Simulation summary

formula & symmetry & theory & result \\
\hline
tetragonal Cr$_2$Ir$_3$Zn & P4/mmm, #123 & r²SCAN & imaginary part of the interband dielectric function at 0.5 eV 98; imaginary part of the interband dielectric function at 0.75 eV 71; imaginary part of the interband dielectric function at 1 eV 55; imaginary part of the interband dielectric function at 1.25 eV 44; imaginary part of the interband dielectric function at 1.5 eV 38; imaginary part of the interband dielectric function at 2 eV 31 \\
LaYZnAl & F-43m & r²SCAN & imaginary part of the interband dielectric function at 3 eV 13; imaginary part of the interband dielectric function at 5 eV 5.4 \\
hexagonal AgAuZn$_6$ & P$\bar{6}$m2, #187 & r²SCAN & imaginary part of the interband dielectric function at 0.5 eV 50; imaginary part of the interband dielectric function at 0.75 eV 17; imaginary part of the interband dielectric function at 1 eV 12; imaginary part of the interband dielectric function at 1.25 eV 8.4; imaginary part of the interband dielectric function at 1.5 eV 7.1; imaginary part of the interband dielectric function at 2 eV 28 \\
orthorhombic Sc$_6$Ir$_5$Zn & Immm, #71 & r²SCAN & imaginary part of the interband dielectric function at 3 eV 8.2; imaginary part of the interband dielectric function at 5 eV 16 \\